Calculated properties

- c-elemental silicon, Te–vacancy pair, total magnetic moment 1 μB for q = -1 and 0 μB for q = -2: DD-r²SCAN (remark: it has rearranged away from the named sites) ΔQ (-1/-2) 9.42 amu^½ Å, largest single-atom relaxation between charge states -1 and -2 0.76 Å
- non-crystalline InGaZnO₄ carrying 6.9 OH per nm² of surface, Ti atom (in C6H18N3Ti; bonded to 3 N, and to 2 O of the surface) of the adsorbed product of the step O-H* + Ti(NMe2)4 → O-Ti(NMe2)3* + HNMe2, θ = 0.86 nm⁻²: r²SCAN ΔSCF on r²SCAN+rVV10 geometries (remark: its lab check passed, but had no case like this; one small patch, and a learned potential made the glass; the surface is metastable, as it has a lower form; its calibration, in a metal, may not carry over; the product may have lower forms; less sure for a transition metal in a compound) Ti 2p3/2 binding energy (referenced to the vacuum level of the adsorbate-free surface, calibrated to one measured line) 461.04 eV
- an O vacancy with added N near the interface of amorphous HfO2 on amorphous InGaZn4O7, 0.6 Å into the amorphous InGaZn4O7 from interface 1: TASK (remark: one site in one model; shallow levels aren't counted; its depth differs with its charge) most stable defect charge state with the Fermi energy at the amorphous InGaZn₄O₇ valence-band edge 2 e, defect charge state with the Fermi level at the conduction band edge of amorphous InGaZn₄O₇ -1 e
- gaseous MoF5 in the saturated vapor over solid Mo4F20, molecular crystal, sp. gr. C2/m, Z(primitive) = 1: PBE0-D4//rev-vdW-DF2 (remark: the same calculation in rev-vdW-DF2 missed its lab check on differences between like compounds; melting and decomposition are ignored; the crystal's vibrations may need more k-points; a very soft mode may overstate the entropy and pressure) molar fraction at a saturation vapour pressure of 1 Torr 1.2e-05
- Au (Fm-3m), P on Au's site: PBEsol (remark: not checked against measurements) formation energy relative to the most stable P site 0.00 eV
- loss of one H atom from adsorbed SiH₂CH₃ to the surface, forming SiHCH₃* and H*, on Si-terminated Mo₃Si(110): rev-vdW-DF2 (remark: not checked against measurements) reaction energy with each species adsorbed separately 0.12 eV
- gas-phase dissociation InMe2(OH) → InMe(OH) + CH3: B2GP-PLYP-D3(BJ)//ωB97X-D3(BJ) (remark: not checked against measurements) bond dissociation energy at 0 K 2.56 eV
- gas-phase dissociation HfF4(PH3)⁺ (in loosely held pieces) → HfF4 + PH3⁺: ωB97M-V//ωB97X-D3(BJ) (remark: not checked against measurements) 0 K dissociation energy 0.44 eV
- asymmetric 43.2° grain boundary (5 -8 4)/(-10 -2 1) (Σ35) in L12 Al3Sc: PBEsol + Landauer transport (remark: the same calculation in r2SCAN missed its lab check on pure metals' clean boundaries; a form of nearly equal energy has another resistance) resistance-area product 1.84 fΩ m², mean electron reflection probability for incidence from the (5 -8 4) grain 50.4 %, mean electron reflection probability for incidence from the (-10 -2 1) grain 52.3 %, specific Landauer conductance (per unit area) 0.2794 ×10¹⁵ S/m²
- alpha-aluminum(III) oxide (R-3c, No. 167), Gd substitutional on Al: r²SCAN net atomic charge of Gd from Bader analysis, defect charge state 0 2.13 e
- monoclinic HfO₂(-111) after fluorination to a coverage of 18.3 F/nm², one impact of a neutral 5 eV H atom, incident along the normal, aimed at a point 0.1 Å from the highest Hf atom, on a line that passes 0.54 Å from F 1.8 Å above the top and 0.10 Å from Hf at the top, slab at 0 K, at the moment of the greatest force on the projectile: PBEsol on r²SCAN geometries (remark: not checked against measurements; one trajectory, not a mean) P.E. w.r.t. the resting slab and a non-interacting projectile 2.64 eV
- interstitial O in amorphous In-Ga-Zn oxide (In:Ga:Zn = 1:4:1), at a site where it rests at charge 0 as a peroxide ion, with O bonded to Ga at 1.90 Å, Zn at 2.00 Å, and O bonded to Ga at 2.00 Å, Ga at 2.18 Å, Fermi level at the conduction band minimum, against ½O2: HSE06 (relaxed in HSE06) (remark: a learned potential made the glass; not checked against measurements, and a related check on crystals missed; one site in one model) ΔE_f (charge 0) 1.33 eV, ΔE_f (charge -1) -0.48 eV, ΔE_f (charge -2) -2.19 eV